DFT results

AuRu(PO4)2 (space group P-1)
functional: DFT (r2SCAN)
n-type DOS effective mass: 4.9 m_e
conduction-band effective DOS at 300 K: 2.7e+20 cm⁻³
splitting between the lowest CB and the next like-spin CB: 0.10 eV
m_h*: 2.3 m_e
valence-band density-of-states effective mass: 5.9 m_e
N_v at 300 K: 3.6e+20 cm⁻³

Y4SnSeS2 (space group P2/m)
functional: DFT (r2SCAN)
Bader volume averaged over Y sites: 16.1 Å³
Bader volume averaged over Sn sites: 38.5 Å³
Bader volume averaged over Se sites: 32.3 Å³
Bader volume averaged over S sites: 28.7 Å³

Na2Cu2Si4O11 (space group P-1)
functional: r2SCAN+U
nearest-neighbour Si–O distance: 1.59 Å
nearest-neighbour Cu–O distance: 1.92 Å
nearest-neighbour Na–O distance: 2.29 Å

SrCaPdO3 (space group C2/m)
functional: DFT (r2SCAN)
magnitude of the Ca quadrupole coupling constant: 2.34 MHz
max. NQR freq. (Ca): 0.501 MHz

Sc2HfNiIr2Al3 (space group Amm2)
functional: DFT (r2SCAN)
ε_2 at 0.5 eV excluding the intraband (Drude) term: 60
ε_2 at 0.75 eV excluding the intraband (Drude) term: 44
ε_2 at 1 eV excluding the intraband (Drude) term: 32
ε_2 at 1.25 eV excluding the intraband (Drude) term: 28
ε_2 at 1.5 eV excluding the intraband (Drude) term: 22
ε_2 at 2 eV excluding the intraband (Drude) term: 18

Cs2CuCl4 (space group Pnma)
functional: r2SCAN+rVV10
hole effective mass along the b axis: 0.72 m_e
effective hole mass parallel to a: 47 m_e

Cu2AuGeSe4 (space group I-42m)
functional: DFT (r2SCAN)
L*: 55
a*: 5
CIELAB b* (+ yellow, − blue): -4
chroma (C*_ab): 6

LaNi2Si (space group R-3m)
functional: DFT (r2SCAN)
ε_2 at 0.5 eV excluding the intraband (Drude) term: 40
ε_2 at 0.75 eV excluding the intraband (Drude) term: 29
ε_2 at 1 eV excluding the intraband (Drude) term: 21
ε_2 at 1.25 eV excluding the intraband (Drude) term: 21
ε_2 at 1.5 eV excluding the intraband (Drude) term: 26
ε_2 at 2 eV excluding the intraband (Drude) term: 15

Li2CaPuF8 (space group I-4)
functional: r2SCAN+U
E_f: -3.77 eV per atom

Zr4Zn (space group I4/m)
functional: DFT (r2SCAN)
Zr 4d contribution to N(E_F) in states per eV per Zr atom: 0.98
Zn 3d contribution to N(E_F) in states per eV per Zn atom: 0.014

CaPO3 (space group P21/c)
functional: DFT (r2SCAN)
main component V_zz of the EFG tensor at Ca: 1.96 ×10²¹ V/m²
asymmetry parameter of the electric field gradient at Ca: 0.66
magnitude of the Ca quadrupole coupling constant: 1.94 MHz
max. NQR freq. (Ca): 0.396 MHz
main component V_zz of the EFG tensor at P: 1.49 ×10²¹ V/m²
asymmetry parameter of the electric field gradient at P: 0.36

BaPt2ZnAl (space group I-4m2)
functional: DFT (r2SCAN)
Bader volume averaged over Ba sites: 24.1 Å³
Bader volume averaged over Pt sites: 29.4 Å³
Bader volume averaged over Zn sites: 13.8 Å³
Bader volume averaged over Al sites: 8.2 Å³

BaRe2O8 (space group P-3m1)
functional: r2SCAN+rVV10
hole eff. mass (c direction): 2.2 m_e

MnPtGa (space group P-6m2)
functional: DFT (r2SCAN)
Mn 3d contribution to N(E_F) in states per eV per Mn atom: 0.33
Pt 5d contribution to N(E_F) in states per eV per Pt atom: 0.27
Ga 4s contribution to N(E_F) in states per eV per Ga atom: 0.068
Ga 4p contribution to N(E_F) in states per eV per Ga atom: 0.30

Cu2MnGaTe4 (space group I-42m)
functional: r2SCAN+rVV10
elastic constant C11: 66.5 GPa
elastic constant C12: 50.2 GPa
elastic constant C13: 47.2 GPa
elastic constant C33: 66.4 GPa
elastic constant C44: 19.6 GPa
elastic constant C66: 22.0 GPa

K2SnGeCl6 (space group R3)
functional: r2SCAN+rVV10
3p-projected electron count per K site in the occupied bands: 6.0
potassium 3p band centre (filled states only, valence band top at zero): -13.41 eV
5s-projected electron count per Sn site in the occupied bands: 1.9
tin 5s band centre (filled states only, valence band top at zero): -5.17 eV
5p-projected electron count per Sn site in the occupied bands: 1.5
4s-projected electron count per Ge site in the occupied bands: 1.9